Simulation summary

| Compound | Case | Theory | Remark | Result |
|---|---|---|---|---|
| CH₃OH(ads) → CH₃O(ads) + H(ads) on tetragonal MoSi₂(110) (Mo/Si termination) | - | rev-vdW-DF2 | - | O-H distance in the transition state (breaking bond) 1.45 Å; magnitude of the transition state's imaginary frequency (rigid slab) 1146 cm-1; net Bader charge on the adsorbate in the transition state -0.58 e; zero-point correction to the forward barrier -0.21 eV |
| reaction Rh(C2H4)2(Cp)* → Rh(cyclo[CCHCHCHCH])(C2H4)2* + H* on Rh(111) precovered with 7.6 CO per nm² | surface cell area 1.57 nm² | harmonic transition-state theory on rev-vdW-DF2 | this method missed its lab check on clean surfaces' barriers; any barrier to entering the layer is left out; may be too fast, as any rise to the separated fragments isn't counted | log10 of the reaction probability per collision from the gas (300 °C, if the layer doesn't block it) 0.0 |